Q: What does r2SCAN give for Si2CGe (P3m1) (remark: doubtful: it includes the strain energy of another functional's geometry)?
A: The formation energy is 0.34 eV/atom.

Q: What does PBEsol give for Mg4 N4 V1 (P4̄3m) (+1.2% isotropic strain within the (110) plane)?
A: The volume is 12.3 Å³/atom.

Task: estimate the PBE result for Er3 Pd2 V9 (Immm).
Answer: volume 17.6 Å³/atom

Q: What does PBEsol give for C2 N2 Ti3 V1 (R3m)?
A: The volume is 9.3 Å³/atom.

Task: estimate the PBEsol result for Mn (Fm3̄m).
Answer: elastic constant C44 189.9 GPa

Q: What does PBEsol give for Ba1 Mn2 O6 Sn1 (P4/mmm)?
A: The net magnetic moment is 0.60 μB/atom.

Q: What does PBEsol give for Ge1 N4 Si1 Zn2 (Pc) (+1.5% isotropic strain within the (001) plane)?
A: The mean electron effective mass is 0.25 m_e.

Q: What does PBEsol give for Co3GeSnS2 (R-3m) (-1.5% biaxial strain in the (0001) plane)?
A: The lattice constant a is 5.038 Å, the lattice constant c is 13.12 Å, the density is 7.467 g/cm³, the mean distance to the nearest neighbour is 2.266 Å, the shortest distance from Co to its first shell of neighbours is 2.143 Å and the longest distance from Co to its first shell of neighbours is 2.143 Å.

Task: estimate the PBE+D3(BJ) result for TiSnS3Se (P3m1).
Answer: volume 21.3 Å³/atom

Task: estimate the rev-vdW-DF2 result for Ni1 Si2 Ta1 (I4/mmm).
Answer: density of states within about 0.2 eV of the Fermi level 0.766 states/eV per atom and mean Fermi velocity 2.942 10⁵ m/s

Task: estimate the PBE result for K1 La1 Pt2 Sb2 (Pmm2) (-0.5% isotropic strain within the (001) plane).
Answer: density of states within about 0.2 eV of the Fermi level 0.558 states/eV per atom, energy relative to the unstrained cell 0.346 meV/atom and mean in-plane stress, positive in tension -0.406 GPa

Task: estimate the optB88-vdW result for TiZrSe2Te2 (Pm) (on the lattice of TiPtSe2Te2) (remark: doubtful).
Answer: density of states within about 0.2 eV of the Fermi level 0.306 states/eV per atom

Q: What does PBE give for TiTa8AlC6 (P-6m2) (-3% uniaxial strain along [11-20])?
A: The uniaxial stress, positive in tension is -11.50 GPa.

Task: estimate the LDA result for AlBN2 (Pmc21).
Answer: volume 7.8 Å³/atom

Task: estimate the LDA result for Ge5 Si3 (R3m) (+1.5% isotropic strain within the (0001) plane) (remark: doubtful: the gap is so narrow that the bands may be inverted).
Answer: mean electron effective mass 0.35 m_e

Task: estimate the LDA result for HgIn (R-3m).
Answer: density of states within about 0.2 eV of the Fermi level 0.392 states/eV per atom and mean Fermi velocity 12.93 10⁵ m/s